First-principles data

Within r²SCAN, polar orthorhombic (Pca21) ZrO2 with La on 3.12% of the cation sites and H on 1.56% of the anion sites (stress-free, one quasi-random Zr31LaO63H cell, single domain, axis 1 the long one and 3 along the polarization as counted from fluorite) (remark: not checked against measurements) is found to have an elastic stiffness coefficient c11 (Voigt notation) of 338 GPa, an elastic stiffness coefficient c22 (Voigt notation) of 376 GPa, an elastic stiffness coefficient c33 (Voigt notation) of 368 GPa, an elastic stiffness coefficient c23 (Voigt notation) of 125 GPa, an elastic stiffness coefficient c13 (Voigt notation) of 100 GPa and an elastic stiffness coefficient c12 (Voigt notation) of 132 GPa. Within ωB97M-V//ωB97X-D3(BJ), CuF(hfac)(g) → CuF(g) + hfac(g) (hfac: hexafluoroacetylacetonato) (remark: not checked against measurements) is found to have a bond strength (BDE, 0 K) of 3.19 eV. The (v_{Ga}–Si_{Ga}) defect complex in zincblende gallium phosphide (F-43m) (charge 0, Cs symmetry, local vibrational mode: the 2nd highest of 4) was studied in RPBE at r²SCAN's lattice (remark: the ground state's spin is unsure), where its harmonic wavenumber for a supercell of 64 lattice sites with single-k-point sampling equals 438 cm^-1. Within r²SCAN on HSE06 geometries, vanadium (V, which isn't a vacancy) on Zr's site in monoclinic ZrO2 (P21/c) (charge +2, spin 1/2, about C1 symmetry, nucleus: Zr with 7 O at 2.03 to 2.23 Å, 2.22 Å from the atom with the most spin) (remark: not checked against measurements; a lower, rearranged state exists) is found to have a ⁹¹Zr quadrupole coupling constant CQ of -35.5 MHz. bulk GaAs (F-43m) in which 1.56% of the arsenic sites are occupied by tin (impurity density 3.4×10²⁰ cm⁻³) (periodic array of neutral dopants, at the undoped r2SCAN lattice) was studied in r²SCAN, where its average linear lattice strain if the cell were allowed to relax equals 0.143 % and its doping-induced linear strain coefficient β (ε = βN) equals 4.15 Å³. Within r²SCAN on HSE06 geometries, the (Sc_{Hf}–Mg_{Hf}) defect complex in ferroelectric orthorhombic hafnium oxide (charge 0, spin 1/2, about C1 symmetry, nucleus: Hf with 7 O at 2.03 to 2.26 Å, 4.61 Å from the atom with the most spin) (remark: a lower, rearranged state exists; the electron may be partly the host's own) is found to have a local spin population from Voronoi analysis of 0.001 electrons. The band of the Si-O stretch of O bonded to Hf and Si (mixed with the Hf-O stretch of O bonded to Hf and Si; one mode per cell) at the reacting site after the step O-HfBr3* + H → O-HfBr2* + HBr (earlier: HfBr4 binds at O-H and loses Br as HBr) on α-cristobalite SiO2(101) with a single-silanol density of 4.9 nm⁻² (1.6 nm² cell) was studied in r²SCAN+rVV10 (remark: such values missed their lab check in r2SCAN+rVV10; the product may have lower forms), where its vibrational frequency in the harmonic approximation equals 1035 cm^-1 and its harmonic freq. (deuterated, H → D) equals 1039 cm^-1. Within DFT-LDA, polar orthorhombic HfO2 (No. 29) with 3.12% of the anions replaced by N and 1.56% of the O sites vacant to balance charge ((001) film at -2% biaxial strain, Hf32O61N2 cell, uniform polarization reversal through the tetragonal structure) (remark: the same calculation in r2SCAN+rVV10 missed its lab check; real films switch at far lower fields) is found to have an intrinsic coercive field from the maximum slope of the switching path, forward of 16.0 MV/cm and a theoretical intrinsic coercivity from the steepest slope of the polarization-reversal path, backward of 12.8 MV/cm. Within GGA-PBEsol, Co/Cu(2 ML)/Ru(0001) (single adatom, pseudomorphic film) (remark: the same calculation in r2SCAN+rVV10 missed its lab check on metal adatoms; the added element's arrangement is assumed) is found to have an adsorption energy relative to the free atom (negative = bound) of -3.428 eV. Within PBE0-D3(BJ) on r²SCAN+rVV10 geometries, one NH3 molecule in As2Se3 with an amorphous structure (at one cell's bottleneck, centred 2.09 Å from the nearest atom of the undisturbed glass, closest contact N to As 2.48 Å) (remark: not checked against measurements; a learned potential made the glass; a lower path may be missing; counted from a lower form of the glass) is found to have a migration barrier from the lowest-energy site to the highest saddle point on the most favorable path through the glass of 0.67 eV. Diffusion of interstitial S in cubic rhodium aluminide (Pm-3m) was studied in r²SCAN+rVV10 + harmonic transition-state theory on rescaled r²SCAN geometries and vibrations (remark: not checked against measurements; the small cell strains the interstitial, raising its energy; the small cell strains the saddle, raising its energy; most of the impurity would be trapped at vacancies, so a measured diffusivity would be lower), where its common logarithm of the diffusion constant in m² s⁻¹ at 100 °C equals -15.1, its common logarithm of the diffusion constant in m² s⁻¹ at 400 °C equals -11.5, its common logarithm of the diffusion constant in m² s⁻¹ at 800 °C equals -9.8, its diffusion activation energy Q (from the slope of the Arrhenius plot at 400 °C) equals 0.61 eV and its base-10 logarithm of the Arrhenius prefactor for diffusion in m²/s at 400 °C equals -6.9. Within HSE06 on r²SCAN geometries, a single Co interstitial in bond-switching amorphous SiO2 of ordinary density (charge +3, Fermi level at mid-gap, mean over cells' lowest sites) (remark: not checked against measurements; the glass is a bond-switching model; charge or spin leaves the guest in some cells; an electronic state is unsure) is found to have an incorporation energy relative to an isolated Co atom of 3.98 eV. Within r²SCAN+rVV10//rev-vdW-DF2, SiH2I2* dissociation into SiH2I* and I* on Si-terminated Mo3Si(110) with 7.4 preadsorbed Br atoms per nm² (1.35 nm² cell) (remark: not checked against measurements; the layer rearranges into a higher form than its reference, and a lower one may exist) is found to have a reaction energy at infinite separation of the adsorbed species of 0.99 eV. Within rev-vdW-DF2, the band of the wag of NH2 bonded to N and Rh (mixed with the bend of NH bonded to N and two Rh; one mode per cell) at the reacting site after the step N2H4 → NHNH2* + H* (N2H4 dissociates at a bond to H) on pristine Rh(111) (1.0 nm² cell) (remark: such values missed their lab check in r2SCAN+rVV10; the product may have lower forms) is found to have a vibrational frequency in the harmonic approximation of 1018 cm^-1. Within r²SCAN, Fe diffusion by exchange with a vacancy in cubic zirconium nitride (Fm-3m) (on N's site, paired with a vacancy of N) (remark: not checked against measurements) is found to have an Eb(solute–vacancy), with Eb > 0 for attraction of 0.02 eV. Within r²SCAN on HSE06 geometries, the (v_{Ge}–Bi_{Ge}) defect complex in diamond-cubic germanium (at the measured lattice, charge 0, spin 1/2, about Cs symmetry, nucleus: Ge with 3 Ge at 2.47 to 2.50 Å, with the most spin, mean of 2 alike) (remark: probably depends on the cell's size; sensitive to the k-mesh) is found to have a local spin population from Voronoi analysis of 0.164 electrons. the reaction N2H4* → 2 NH2* on Ir(211) precovered with 1.6 (MeCp) per nm² (1.82 nm² cell) was studied in rev-vdW-DF2 (remark: this method missed its lab check on clean surfaces' barriers), where its activation barrier relative to the adsorbed reactant equals 0.20 eV and its reverse barrier height, Eb,rev, from products at infinite separation on the surface equals 2.68 eV. P on Si's site next to Ti on Hf's site in HfSiO4 (I41/amd) (charge 0, spin 1/2, about C2v symmetry, nucleus: Ti with 8 O at 2.08 to 2.63 Å, part of the defect and with the most spin) was studied in HSE (remark: not checked against measurements), where its ⁴⁷Ti quadrupolar coupling constant equals -44.7 MHz and its nuclear quadrupole coupling asymmetry η equals 0.83. Within r²SCAN, GaP (F-43m) with C on 3.12% of the P sites (7.7×10²⁰ cm⁻³) (periodic array of neutral dopants, at the undoped r2SCAN lattice) (remark: not checked against measurements) is found to have a change in the Fermi level's distance below the VBM on including SOC (rigid bands of the undoped host holding as many holes) of 0.026 eV. The reaction H(g) + H* → H2(g) (abstraction by a radical) at a surface N adatom on AlN (0001) growth surface, 2×2, with N adatoms and H surface coverage (1.00 nm² cell) was studied in HSE06-D3(BJ)//r²SCAN+rVV10 (remark: r2SCAN+rVV10 missed its lab check on barriers), where its energy barrier measured from the adsorbed state equals 0.66 eV, its relative energy of the transition state (zero = separated reactants) equals 0.65 eV, its Eb,rev referenced to the adsorbed products equals 0.07 eV and its overall energy barrier including desorption (largest rise from any state to a later one) equals 0.66 eV. Within ωB97X-D3(BJ), gaseous Ti(NMe2)3(SMe)⁻ (doublet, anion of: tris(dimethylamido)(methanethiolato)titanium) is found to have a distance from the Ti centre to the nearest ligand N atom of 1.969 Å, a longest centre–ligand distance r_max(Ti–N) of 1.981 Å, a d(Ti–S) of 2.413 Å, a narrowest N–Ti–N angle of 108 degrees, a ∠(N–Ti–N)_max of 112 degrees and a smallest N–Ti–S bond angle of 107 degrees. Within HSE06 (partly with r²SCAN force constants) + T-matrix and Boltzmann transport, the point defect Cr_{C} in diamond (carbon) (charge -1, 1 unpaired electron, no free-carrier scattering, 1e20 defects/cm³) (remark: the same calculation in r2SCAN missed its lab check on dopants that give free carriers; leaves out scattering by the defect's spin or reorientation; rough, as its electronic state depends on the k-points) is found to have a phonon thermal conductivity at 300 K with mean free paths limited to 20 nm by boundary scattering of 63.5 W/m-K, a phonon thermal conductivity at 300 K with mean free paths limited to 100 nm by boundary scattering of 170 W/m-K and a phonon thermal conductivity at 300 K with mean free paths limited to 1000 nm by boundary scattering of 325 W/m-K. Within BEEF-vdW on rev-vdW-DF2 geometries, an ordered monolayer of the alcohol C8H18O (R-OH → RO* + ½ H2, R = octyl) on clean molybdenum (110) surface (remark: this kind of calculation missed its lab check) is found to have a packing density with the lowest energy per molecule among 3.58, 4.09 and 4.77 of 4.09 molecules/nm². the reaction AlH3(N(CH3)3)* → AlH2(N(CH3)3)* + H* on Al-terminated D023-ZrAl3(110) was studied in harmonic transition-state theory on rev-vdW-DF2 (remark: this method missed its lab check on barriers; only an estimate, as no saddle converged), where its decadic logarithm of the forward rate coefficient in s⁻¹ at 200 °C equals 12.0, its decadic logarithm of the forward rate coefficient in s⁻¹ at 300 °C equals 12.1, its decadic logarithm of the forward rate coefficient in s⁻¹ at 400 °C equals 12.2, its lg(k_rev/s⁻¹) at 300 °C, site-normalised, unit coverages equals 11.1 and its log10 of the fraction of gas-phase collisions with the surface that lead to reaction at 300 °C equals 0.0. V_O in amorphous In-Sn-O (In:Sn = 1:1 at. ratio) (mean over 5 sites with 2 In + 1 Sn around the O site) was studied in HSE (remark: a learned potential made the glass; probably too shallow; leaves out levels buried in the valence band; some of its traps are shallow in r2SCAN, and may ionise in a larger cell), where its occupied Kohn-Sham defect level with respect to the conduction band edge, charge 0 equals -0.94 eV. a 6-atom Pd cluster on bare CoSi2(111), ending in a Si-Co-Si trilayer (lowest form found, unreacted with the surface) was studied in r²SCAN+rVV10 (remark: this method missed its lab check; a larger cell may hold a lower, longer shape; this method wrongly makes the bulk metal magnetic; the flat form isn't level), where its ΔE per atom relative to bulk metal equals -0.52 eV. A Zn atom (bonded to 4 O; 3.87 Å from the defect) at an O vacancy (charge +2; the missing O was bonded to 2 In and 2 Zn; nearest metals Zn at 2.2 Å, Zn at 2.2 Å, Ga at 2.7 Å, In at 2.8 Å and In at 2.9 Å) in a-In–Ga–Zn–O with cation ratio In:Ga:Zn = 1:1:4 was studied in r²SCAN (remark: such values missed their lab check; a learned potential made the glass), where its ⁶⁷Zn quadrupolar coupling constant C_Q equals 18.7 MHz and its asymmetry parameter of the nuclear quadrupole interaction equals 0.73. One impact of a neutral 15 eV Ar atom on initially adsorbate-free p(2×2) asymmetric-dimer Si(100) slab with F added at an areal density of 13.5 nm⁻² (incident along the normal, aimed at a point 0.1 Å from the highest atom, which is F, on a line that passes 0.10 Å from F 1.0 Å above the top and 1.01 Å from Si 0.2 Å below the top, slab at 0 K) was studied in PBEsol molecular dynamics (remark: not checked against measurements; one trajectory, not a mean), where its number of bonds of the slab remaining broken among retained atoms, after relaxation equals 2 and its count of newly formed bonds among the remaining slab atoms after relaxation equals 2. Within HSE, V_Ga near the SiO2/(1-100)-oriented GaN interface (1.5 Å into the GaN from interface 2, at a site bonded to 4 N) (remark: one site in one model; this method missed its lab check) is found to have an isotropic 14N hyperfine splitting constant of the atom bearing the most spin density, in the 0 charge state of 11.5 MHz. The (v_{Y}–N_{O}) defect complex in bixbyite yttrium oxide (charge +4, C1 symmetry, local vibrational mode: the 3rd highest of 6, mostly of atoms other than the defect's N) was studied in PBEsol at r²SCAN's lattice (remark: its lab check passed, but had no case like this), where its vibrational frequency in the harmonic approximation equals 1056 cm^-1. Within r²SCAN on r²SCAN+rVV10 geometries, a C atom (in C4H12N2Zr; bonded to 3 H and N; one of 4 alike) of the adsorbed product of the step O-H* + O-Zr(NMe2)3* → (O)2Zr(NMe2)2* + HNMe2 (earlier: Zr(NMe2)4 binds at O-H and loses NMe2 as HNMe2) on hydroxylated hexagonal La2O3(0001), with 10.0 OH per nm² (coverage 0.83 per nm²) (remark: one of several forms of this termination; the surface is metastable, as it has a lower form; the product may have lower forms; a little less sure, as it converged slowly) is found to have a Bader charge on core-ionised C, counting the hole's positive charge of -0.76 e and a screening electrons gained by the adsorbate with the core hole (Bader count, which overstates charge transfer) of 0.14. Within RPBE, Si2N2O (Cmc21) (sinoite structure, axes c < b < a, in shear on (100) along [001], other stresses relaxed) is found to have a shear stress (true) at 1.4% applied shear strain of 0.85 GPa, a shear stress (true) at 3.5% applied shear strain of 2.12 GPa, a shear stress (true) at 7% applied shear strain of 4.23 GPa, a shear stress (true) at 10.5% applied shear strain of 6.36 GPa, a shear stress (true) at 14% applied shear strain of 8.49 GPa and a shear stress (true) at 17.5% applied shear strain of 10.6 GPa.